Computed values

1. clean m-HfO<sub>2</sub>(001), surface Hf atom (bonded to 4 O, and to 2 O of the adsorbate; 0.8 Å below the adsorbate-free surface's top heavy atom) beside reacted acetylacetone (enol) (split into C5H7O2 (on Hf) and H (on O)), coverage 0.95 per nm²: PBEsol ΔSCF on r2SCAN+rVV10 geometries (remark: its lab check passed, but had no case like this; the surface is metastable, as it has a lower form; its calibration, in a metal, may not carry over; other products may be lower; less sure for a transition metal in a compound) core-level Hf 4f7/2 binding energy (from the vacuum level of the adsorbate-free surface, calibrated to one measured line) 21.76 eV